Calculated properties

| Formula | Symmetry | Theory | Remark | AlBSb2–AlBP2 mixing energy (P-4m2 endmembers as reference) [meV/atom] |
|---|---|---|---|---|
| AlBSbP | #24 | PBE+D2 | doubtful: it includes the strain energy of another functional's geometry | 23.20 |